DFT results

orthorhombic gallium aluminum antimonide (Ga3AlSb4) (I222), Cd_Ga (site 2 of 2), 1-in-9 replacement by DFT-PBEsol → mean density of states in a window of roughly ±0.4 eV centred on EF 0.389 states/eV per atom
hexagonal Mg-Zn-Ga compound Mg14ZnGa (P-6m2), neutral H_i, 48-atom supercell by DFT-r2SCAN → mean density of states in a window of roughly ±0.4 eV centred on EF 0.337 states/eV per atom
orthorhombic titanium iridium silicide (Ti3Ir2Si3) (Cmcm) by r2SCAN+D3(BJ) → mean density of states in a window of roughly ±0.4 eV centred on EF 0.595 states/eV per atom
tetragonal Ti-Co-Ni compound TiCo2Ni (P4/mmm), neutral Co_Ni, 32-atom supercell by GAM (remark: doubtful) → mean density of states in a window of roughly ±0.4 eV centred on EF 0.824 states/eV per atom, electron spin polarization in an energy window around EF -87.50 %, net spin magnetic moment per cell 15.12 μ_B, maximum atom-resolved spin moment 1.262 μ_B
monoclinic Lu-Ir compound Lu5Ir2 (C2/c) by DFT-PBEsol → mean density of states in a window of roughly ±0.4 eV centred on EF 0.850 states/eV per atom
orthorhombic Sr-Ir-In compound SrIrIn4 (Pmma) by r2SCAN+rVV10 → mean density of states in a window of roughly ±0.4 eV centred on EF 0.284 states/eV per atom
rhombohedral barium gallium nitride (Ba6Ga5N) (R-3c), neutral O_i, 24-atom supercell by DFT-PBEsol (remark: doubtful: the average over energy may be far from the value at the Fermi level itself, and can even change the other way) → mean density of states in a window of roughly ±0.4 eV centred on EF 0.382 states/eV per atom
rhombohedral Ca-Mg-La-Ag compound CaMg2LaAg4 (R-3m) by TM → mean density of states in a window of roughly ±0.4 eV centred on EF 0.576 states/eV per atom
tetragonal Cs2Cd2AsBi (P4mm), Al_Cd, 1-in-8 replacement by r2SCAN+rVV10+SOC → mean density of states in a window of roughly ±0.4 eV centred on EF 0.119 states/eV per atom
θ-TaN (P-6m2), Sc substituting for Ta, 1 in 18 by r2SCAN-L → mean density of states in a window of roughly ±0.4 eV centred on EF 0.270 states/eV per atom
trigonal Ti-Ga-Sn compound Ti6GaSn2 (P31m), neutral Sn_Ti (11-fold site), 27-atom supercell by DFT-HSE06 → mean density of states in a window of roughly ±0.4 eV centred on EF 0.548 states/eV per atom
trigonal Ta-V-Au compound Ta3V8Au (P3m1), neutral v_Ta (next to 1 Au, 3 Ta and 12 V), 36-atom supercell by OFR2 → mean density of states in a window of roughly ±0.4 eV centred on EF 1.084 states/eV per atom
monoclinic Hf-Cu-Ga compound Hf3Cu6Ga5 (C2/m) by DFT-r2SCAN → mean density of states in a window of roughly ±0.4 eV centred on EF 0.370 states/eV per atom
tetragonal Pt-Ni-Al compound Pt2NiAl3 (P-4m2), Zn_Pt, 1-in-8 replacement by DFT-r2SCAN → mean density of states in a window of roughly ±0.4 eV centred on EF 0.495 states/eV per atom
orthorhombic strontium palladium lithium arsenide (Sr2PdLiAs2) (Amm2) by DFT-PBEsol → mean density of states in a window of roughly ±0.4 eV centred on EF 0.542 states/eV per atom
CrRuIr6 (P4/mmm), Ni substituting for Ru, 1 in 4 by DFT-r2SCAN (remark: doubtful) → mean density of states in a window of roughly ±0.4 eV centred on EF 0.851 states/eV per atom, electron spin polarization in an energy window around EF 12.36 %, net spin magnetic moment per cell 5.771 μ_B, maximum atom-resolved spin moment 2.471 μ_B
D022 vanadium trialuminide (I4/mmm), Rh_V, 1-in-9 replacement by DFT-PBEsol → mean density of states in a window of roughly ±0.4 eV centred on EF 0.323 states/eV per atom
orthorhombic yttrium iridium gold silicide (Y2Ir3AuSi4) (C222), neutral Si_Au, 40-atom supercell by DFT-HSE06 → mean density of states in a window of roughly ±0.4 eV centred on EF 0.404 states/eV per atom
rock-salt ScS (Fm-3m), Se substituting for S, 3.7% Se by DFT-PBEsol → mean density of states in a window of roughly ±0.4 eV centred on EF 0.516 states/eV per atom
monoclinic TaSn3S6Se2 (Pm) by DFT-r2SCAN → mean density of states in a window of roughly ±0.4 eV centred on EF 0.174 states/eV per atom
D022 titanium trialuminide, Mg_Ti, with 11.1% magnesium by vdW-DF3-opt2 → mean density of states in a window of roughly ±0.4 eV centred on EF 0.440 states/eV per atom
ScNi5Ga7 (Imm2), Si substituting for Ga (next to 7 Ga, 6 Ni and 1 Sc), 7.14% Si by DFT-r2SCAN (remark: doubtful: the average over energy may be far from the value at the Fermi level itself, and can even change the other way) → mean density of states in a window of roughly ±0.4 eV centred on EF 0.444 states/eV per atom
cubic zirconium nickel germanide (Zr4Ni7Ge6) (Im-3m), Sb_Ge, 1-in-12 replacement by DFT-r2SCAN → mean density of states in a window of roughly ±0.4 eV centred on EF 0.752 states/eV per atom
Ge10Si5C (Pm), In substituting for Ge (site 3 of 10), 1 in 20 by GFN1-xTB (tight binding) → mean density of states in a window of roughly ±0.4 eV centred on EF 0.139 states/eV per atom